Relaxed structures from a DFT study of P on B's site at the As core of the 30° Shockley partial in BAs (F-43m)

They can include metastable forms and reference structures, such as a clean host or a free molecule. Learned potentials proposed many of the starting structures, and made any amorphous part.

The defect in the dipole's cell (As288B287P, charge +1), relaxed in r2SCAN:
576
Lattice="18.0959 -16.6167 0.8433 17.1672 16.6167 -0.6945 0 0 13.5337" pbc="T T T"
As 10.562 7.959 -0.265
B 12.535 8.64 -0.168
B 24.262 8.649 -0.216
B 14.583 3.105 -0.057
As 14.531 5.179 -0.114
As 20.402 5.181 -0.094
B 16.486 5.865 -0.092
B 22.341 5.879 -0.139
As 16.466 7.938 -0.105
As 22.322 7.943 -0.149
B 18.421 8.623 -0.101
As 12.547 10.722 -0.146
As 18.423 10.694 -0.076
B 14.522 11.399 -0.085
B 20.376 11.376 -0.096
As 18.513 2.415 -0.02
B 20.448 3.111 -0.047
As 20.392 13.444 -0.037
As 14.567 13.474 -0.014
B 16.54 14.167 0.011
As 10.863 -0.383 0.133
As 16.67 -0.35 0.086
B 12.775 0.332 0.076
B 18.599 0.342 0.066
B 10.94 -2.456 0.236
B 22.658 -2.408 0.224
As 24.713 -5.854 0.382
B 9.045 -5.251 0.381
As 9.037 -3.204 0.36
As 26.687 -3.018 0.423
As 7.094 -5.919 0.494
B 26.684 -5.131 0.473
B 5.168 -2.5 0.629
B 28.706 -2.375 0.775
B 3.287 0.362 0.845
As 5.124 -0.424 0.982
As 34.758 -0.355 0.981
B 32.846 0.354 1.024
As 3.538 2.438 1.022
B 5.551 3.118 1.139
As 28.85 -0.296 1.158
As 5.6 5.203 1.177
B 29.115 3.185 1.297
As 29.141 5.234 1.323
B 7.592 5.857 1.329
B 25.255 5.917 1.441
As 25.242 7.967 1.446
B 9.571 8.663 1.393
As 9.655 2.371 1.511
As 27.181 2.522 1.487
As 11.571 5.174 1.499
As 23.324 5.197 1.539
As 13.519 7.947 1.541
As 21.438 2.422 1.645
B 11.613 3.096 1.569
B 23.363 3.129 1.582
As 17.473 5.175 1.609
B 13.534 5.868 1.559
B 19.42 5.865 1.598
As 19.398 7.933 1.587
B 15.484 8.63 1.583
B 21.344 8.622 1.556
As 15.493 10.706 1.609
As 21.342 10.684 1.577
B 17.455 11.391 1.626
As 7.975 -0.488 1.742
B 21.537 0.35 1.728
As 15.579 2.413 1.66
B 17.523 3.104 1.658
As 17.49 13.466 1.692
B 19.446 14.159 1.685
As 13.745 -0.357 1.792
As 19.604 -0.348 1.76
As 25.399 -0.295 1.752
B 9.834 0.313 1.787
B 15.678 0.341 1.764
As 15.788 -14.172 1.86
B 17.746 -13.472 1.852
As 17.798 -11.4 1.912
B 19.761 -10.711 1.933
B 15.869 -7.944 1.945
As 15.853 -5.875 1.93
B 17.801 -5.184 1.922
As 11.908 -3.133 1.933
As 17.756 -3.113 1.87
B 13.837 -2.429 1.876
B 19.701 -2.421 1.869
B 13.916 -10.697 1.959
As 13.922 -8.634 1.974
As 19.781 -8.636 1.954
B 21.746 -7.951 1.998
As 21.741 -5.871 1.976
B 11.945 -5.201 1.979
B 23.703 -5.174 2.039
As 23.669 -3.094 1.966
B 25.621 -2.358 2.023
As 25.7 -8.658 2.144
B 10.023 -7.966 2.066
As 10.01 -5.909 2.064
B 8.044 -2.506 2.055
As 27.679 -5.853 2.21
B 6.119 -5.255 2.216
B 27.166 0.57 2.175
As 6.133 -3.205 2.267
B 29.664 -5.193 2.377
As 29.704 -3.112 2.453
B 31.705 -2.44 2.528
As 2.349 -0.36 2.536
B 6.307 0.328 2.568
B 0.438 0.354 2.563
As 31.896 -0.355 2.7
B 30.02 0.349 2.78
As 6.543 2.393 2.824
As 30.079 2.452 2.93
B 28.17 5.926 3.031
B 8.578 3.031 3.106
B 26.21 3.288 3.138
As 8.58 5.14 3.068
As 26.209 5.292 3.129
As 10.555 7.953 3.121
B 10.557 5.855 3.155
B 22.346 5.874 3.243
As 22.324 7.937 3.234
B 12.529 8.638 3.218
B 24.269 8.628 3.169
As 12.542 10.724 3.241
As 12.622 2.401 3.304
As 24.328 2.458 3.277
B 14.576 3.102 3.328
B 20.454 3.108 3.334
As 14.527 5.176 3.27
As 20.406 5.177 3.288
B 16.484 5.864 3.292
As 16.465 7.938 3.278
B 18.421 8.625 3.282
As 18.426 10.697 3.307
B 14.518 11.399 3.303
B 20.379 11.384 3.287
As 20.409 13.457 3.348
B 18.617 0.342 3.443
B 24.364 0.368 3.39
As 18.518 2.414 3.36
As 14.559 13.476 3.377
B 16.531 14.167 3.402
As 18.695 -14.173 3.536
B 16.765 -2.423 3.548
As 10.789 -0.383 3.526
As 16.682 -0.35 3.461
As 22.48 -0.337 3.458
B 12.732 0.33 3.467
B 14.846 -13.464 3.577
B 20.674 -13.475 3.566
As 14.882 -11.395 3.631
As 20.732 -11.401 3.628
B 16.831 -10.706 3.613
As 16.845 -8.635 3.633
B 18.799 -7.946 3.64
As 18.788 -5.874 3.624
B 14.871 -5.188 3.619
B 20.742 -5.186 3.647
As 14.827 -3.118 3.57
As 20.698 -3.113 3.587
B 10.916 -2.45 3.625
B 22.645 -2.408 3.611
B 22.709 -10.719 3.699
As 11.004 -8.643 3.735
As 22.735 -8.636 3.709
B 12.947 -7.947 3.674
As 12.931 -5.884 3.66
B 24.71 -7.951 3.803
As 24.715 -5.855 3.765
B 9.028 -5.224 3.775
As 8.998 -3.154 3.759
As 26.702 -3.032 3.8
As 7.093 -5.932 3.88
B 26.69 -5.138 3.854
B 5.192 -2.475 4.004
B 27.226 0.565 4
B 28.733 -2.392 4.137
As 5.288 -0.387 4.188
B 3.375 0.346 4.221
As 34.731 -0.355 4.393
As 28.982 -0.319 4.42
B 32.813 0.353 4.438
As 3.549 2.432 4.404
B 5.548 3.119 4.49
B 29.134 3.192 4.644
As 5.597 5.195 4.557
As 27.213 2.514 4.718
As 29.147 5.237 4.692
B 7.584 5.856 4.711
As 25.242 7.962 4.849
B 9.567 8.663 4.779
As 9.623 2.352 4.891
B 11.596 3.081 4.949
As 11.561 5.164 4.882
As 23.322 5.196 4.931
B 13.528 5.862 4.942
B 25.253 5.915 4.853
As 13.517 7.942 4.923
B 21.343 8.618 4.938
As 25.525 -0.281 5.013
As 15.582 2.413 5.038
As 21.434 2.421 5.036
B 17.525 3.104 5.039
B 23.358 3.13 4.973
As 17.473 5.175 4.991
B 19.42 5.864 4.979
As 19.397 7.932 4.969
B 15.483 8.626 4.966
As 15.494 10.702 4.991
As 21.339 10.68 4.96
B 17.456 11.39 5.008
B 15.69 0.34 5.133
B 21.518 0.348 5.135
As 17.496 13.464 5.072
B 19.451 14.162 5.063
B 17.74 -13.471 5.243
As 13.762 -0.359 5.154
As 19.596 -0.349 5.159
B 9.789 0.297 5.228
As 15.78 -14.172 5.252
As 17.795 -11.399 5.299
B 13.92 -10.695 5.337
B 19.758 -10.709 5.319
As 19.781 -8.633 5.339
B 15.87 -7.944 5.328
As 15.855 -5.876 5.312
B 17.801 -5.185 5.305
As 11.914 -3.14 5.306
As 17.756 -3.114 5.253
As 23.682 -3.082 5.344
B 13.842 -2.432 5.252
B 19.699 -2.422 5.255
As 13.925 -8.634 5.354
B 10.027 -7.98 5.442
B 21.747 -7.946 5.384
As 10.018 -5.93 5.432
As 21.744 -5.866 5.36
B 11.95 -5.209 5.356
B 23.709 -5.167 5.42
B 25.646 -2.345 5.386
As 25.697 -8.66 5.529
B 8.041 -2.555 5.524
As 27.675 -5.853 5.597
B 6.114 -5.26 5.599
As 6.116 -3.21 5.652
B 29.657 -5.188 5.767
As 29.69 -3.102 5.848
B 31.685 -2.433 5.92
As 8.038 -0.559 5.925
As 2.378 -0.359 5.886
B 6.228 0.333 5.888
B 0.471 0.352 5.931
As 31.797 -0.341 6.116
B 29.849 0.383 6.203
As 6.527 2.395 6.186
As 30.029 2.466 6.321
As 8.576 5.139 6.449
B 28.179 5.903 6.411
B 8.57 3.032 6.487
B 26.271 3.116 6.511
As 26.244 5.198 6.506
B 10.555 5.852 6.538
As 10.555 7.95 6.502
B 22.34 5.875 6.627
As 22.32 7.936 6.617
B 12.529 8.635 6.599
B 24.261 8.635 6.551
As 12.544 10.719 6.62
B 24.513 0.38 6.739
As 12.634 2.402 6.68
As 18.515 2.414 6.744
As 24.35 2.44 6.653
B 14.583 3.105 6.707
B 20.449 3.109 6.718
As 14.53 5.178 6.652
As 20.401 5.178 6.672
B 16.486 5.865 6.674
As 16.466 7.938 6.662
B 18.421 8.623 6.666
As 18.424 10.695 6.69
B 14.52 11.397 6.682
B 20.376 11.381 6.67
As 20.399 13.453 6.729
As 16.678 -0.352 6.842
As 22.56 -0.338 6.819
B 12.802 0.331 6.835
B 18.604 0.341 6.827
As 14.565 13.473 6.753
B 16.537 14.167 6.777
As 18.704 -14.174 6.916
B 20.677 -13.475 6.944
As 14.83 -3.122 6.949
B 16.765 -2.425 6.929
As 10.9 -0.386 6.895
B 14.822 -13.47 6.966
As 14.872 -11.397 7.016
As 20.734 -11.402 7.009
B 16.826 -10.708 6.998
As 16.843 -8.635 7.018
B 18.799 -7.946 7.025
As 12.933 -5.893 7.04
As 18.789 -5.873 7.007
B 14.872 -5.192 7.001
B 20.745 -5.183 7.031
As 20.704 -3.108 6.969
B 10.942 -2.472 7.005
B 22.658 -2.408 6.991
B 22.711 -10.722 7.077
As 11.005 -8.661 7.115
As 22.735 -8.639 7.093
B 12.947 -7.957 7.056
As 24.712 -5.854 7.15
As 9.052 -3.282 7.134
B 24.708 -7.952 7.186
B 9.056 -5.305 7.153
B 26.683 -5.131 7.241
As 26.687 -3.018 7.19
As 7.094 -5.939 7.258
B 5.173 -2.475 7.376
B 28.705 -2.375 7.542
As 5.21 -0.371 7.518
B 3.326 0.352 7.605
As 34.755 -0.355 7.748
B 32.843 0.354 7.793
As 3.541 2.434 7.788
As 28.849 -0.296 7.926
B 5.549 3.11 7.87
As 5.597 5.188 7.937
B 29.114 3.185 8.064
As 29.141 5.234 8.09
B 7.584 5.853 8.094
B 25.255 5.911 8.208
As 25.244 7.957 8.212
B 9.568 8.661 8.16
As 9.656 2.361 8.264
As 27.181 2.522 8.255
B 11.617 3.091 8.329
B 23.363 3.127 8.349
As 11.57 5.17 8.262
As 23.324 5.193 8.306
B 13.534 5.866 8.324
As 13.518 7.945 8.307
B 15.483 8.629 8.349
B 21.344 8.618 8.322
As 21.342 10.68 8.341
As 15.586 2.414 8.422
As 21.437 2.421 8.411
B 17.528 3.105 8.423
As 17.475 5.176 8.375
B 19.421 5.864 8.364
As 19.398 7.932 8.353
As 15.492 10.705 8.375
B 17.455 11.391 8.392
B 19.446 14.159 8.446
As 13.789 -0.361 8.54
As 19.604 -0.349 8.526
As 25.398 -0.295 8.519
B 15.705 0.341 8.52
B 21.536 0.349 8.495
As 17.49 13.466 8.457
As 15.787 -14.171 8.629
B 17.745 -13.472 8.621
As 17.757 -3.113 8.636
B 13.855 -2.436 8.636
B 19.701 -2.421 8.636
As 8.095 -0.579 8.599
B 9.917 0.311 8.567
As 17.797 -11.4 8.681
B 13.916 -10.698 8.726
B 19.76 -10.712 8.701
As 13.922 -8.635 8.74
As 19.78 -8.636 8.723
B 15.869 -7.944 8.712
As 15.854 -5.876 8.696
As 21.74 -5.872 8.746
B 11.958 -5.219 8.74
B 17.801 -5.185 8.688
As 11.932 -3.151 8.689
As 23.668 -3.093 8.734
B 10.035 -8 8.827
B 21.745 -7.951 8.768
As 10.033 -5.962 8.82
B 23.702 -5.173 8.806
B 8.08 -2.604 8.831
B 25.62 -2.358 8.79
As 25.697 -8.662 8.911
B 27.165 0.57 8.943
As 27.678 -5.855 8.976
B 6.12 -5.263 8.975
As 6.132 -3.212 9.01
B 29.663 -5.194 9.144
As 29.703 -3.113 9.22
B 6.304 0.308 9.173
B 31.704 -2.441 9.295
As 2.364 -0.363 9.276
B 0.449 0.351 9.325
As 31.894 -0.355 9.468
B 30.019 0.35 9.549
As 6.562 2.371 9.55
As 30.079 2.453 9.699
As 8.585 5.134 9.828
B 28.171 5.922 9.803
B 8.592 3.022 9.865
B 26.209 3.287 9.906
As 26.209 5.291 9.899
B 10.561 5.853 9.919
As 10.556 7.952 9.885
B 24.268 8.624 9.936
As 24.327 2.458 10.045
As 14.534 5.18 10.035
B 22.346 5.873 10.01
As 16.467 7.939 10.044
As 22.324 7.935 10
B 12.53 8.638 9.984
B 18.422 8.624 10.048
As 12.542 10.724 10.007
As 12.643 2.405 10.063
As 18.519 2.414 10.128
B 14.589 3.108 10.091
B 20.455 3.107 10.102
As 20.406 5.177 10.055
B 16.488 5.867 10.057
As 18.425 10.695 10.072
B 14.518 11.399 10.07
B 20.378 11.378 10.051
As 20.403 13.447 10.105
As 14.56 13.476 10.143
As 16.687 -0.35 10.23
As 22.478 -0.337 10.226
B 12.821 0.335 10.21
B 18.619 0.342 10.212
B 24.362 0.368 10.158
B 16.532 14.166 10.167
As 18.698 -14.176 10.303
B 14.845 -13.463 10.345
B 20.678 -13.479 10.33
As 14.834 -3.12 10.338
B 16.769 -2.423 10.315
As 10.928 -0.384 10.258
As 14.88 -11.394 10.399
As 20.733 -11.405 10.395
B 16.831 -10.705 10.381
As 16.844 -8.634 10.402
B 12.949 -7.951 10.443
B 18.798 -7.946 10.408
As 12.935 -5.889 10.429
As 18.787 -5.873 10.392
B 14.874 -5.189 10.388
B 20.741 -5.186 10.415
As 20.697 -3.113 10.356
B 10.955 -2.47 10.377
B 22.643 -2.408 10.379
B 22.712 -10.731 10.458
As 11.008 -8.651 10.508
As 22.737 -8.643 10.477
As 24.714 -5.855 10.532
B 9.06 -5.305 10.522
As 9.062 -3.275 10.489
B 24.71 -7.953 10.568
As 7.097 -5.937 10.642
B 26.689 -5.138 10.621
As 26.702 -3.033 10.567
B 5.187 -2.5 10.738
As 5.26 -0.423 10.825
B 27.225 0.565 10.769
B 28.733 -2.392 10.904
B 3.372 0.341 10.979
As 34.737 -0.356 11.155
As 28.981 -0.319 11.188
B 32.817 0.352 11.204
As 3.555 2.423 11.171
B 5.566 3.081 11.239
As 5.607 5.183 11.32
B 29.133 3.193 11.414
As 27.213 2.514 11.486
As 29.147 5.238 11.465
B 7.594 5.854 11.474
B 9.57 8.663 11.544
As 8.215 -0.634 11.584
As 9.666 2.353 11.645
As 11.574 5.172 11.645
B 25.253 5.917 11.622
As 25.242 7.965 11.619
B 11.621 3.092 11.714
B 23.357 3.13 11.741
As 23.322 5.197 11.699
B 13.537 5.867 11.707
B 19.422 5.866 11.747
As 13.521 7.945 11.69
As 19.399 7.935 11.735
B 15.485 8.628 11.732
B 21.347 8.623 11.704
As 21.344 10.687 11.725
As 25.524 -0.281 11.78
As 15.585 2.414 11.808
As 21.433 2.422 11.804
B 17.527 3.106 11.807
As 17.475 5.177 11.758
As 15.495 10.703 11.757
B 17.458 11.389 11.775
As 17.496 13.463 11.837
B 19.455 14.154 11.827
As 13.773 -0.358 11.934
As 19.593 -0.348 11.93
B 9.95 0.298 11.935
B 15.696 0.342 11.909
B 21.517 0.349 11.904
As 15.781 -14.172 12.019
B 17.742 -13.473 12.009
As 17.754 -3.113 12.023
B 13.849 -2.431 12.022
B 19.697 -2.421 12.024
As 17.796 -11.4 12.065
B 13.919 -10.694 12.106
B 19.76 -10.71 12.084
As 13.924 -8.632 12.125
As 19.781 -8.634 12.105
B 15.869 -7.942 12.097
B 21.747 -7.948 12.15
As 15.853 -5.874 12.083
As 21.744 -5.867 12.127
B 11.953 -5.209 12.126
B 17.8 -5.184 12.074
As 11.924 -3.14 12.079
As 23.682 -3.082 12.111
B 10.029 -7.982 12.219
As 10.023 -5.935 12.213
B 23.709 -5.167 12.187
B 8.098 -2.577 12.196
B 25.646 -2.345 12.153
As 25.699 -8.66 12.293
As 27.676 -5.852 12.363
B 6.121 -5.241 12.364
As 6.139 -3.179 12.4
B 29.658 -5.187 12.533
As 29.691 -3.102 12.615
As 2.385 -0.37 12.647
B 31.686 -2.434 12.686
B 0.477 0.35 12.694
P 6.553 0.217 12.834
As 31.799 -0.341 12.881
B 29.85 0.383 12.969
As 6.607 2.531 12.994
As 30.03 2.465 13.088
As 8.602 5.164 13.214
B 28.177 5.91 13.185
B 8.644 3.061 13.264
B 26.271 3.118 13.278
As 26.244 5.201 13.275
B 10.575 5.866 13.304
As 24.35 2.441 13.42
B 24.513 0.38 13.506
As 12.633 2.404 13.453
As 22.561 -0.337 13.586
As 18.706 -14.176 13.681
B 14.823 -13.47 13.732
B 20.681 -13.477 13.707
As 14.825 -3.118 13.725
As 20.704 -3.108 13.736
B 16.761 -2.423 13.701
As 14.872 -11.397 13.783
As 20.736 -11.403 13.774
B 16.827 -10.708 13.765
B 22.715 -10.729 13.841
As 16.843 -8.635 13.785
B 12.944 -7.951 13.828
B 18.799 -7.946 13.791
As 12.928 -5.886 13.815
As 18.789 -5.872 13.774
B 14.869 -5.188 13.773
B 20.745 -5.183 13.797
As 11.002 -8.651 13.893
As 22.737 -8.641 13.857
B 24.711 -7.953 13.951
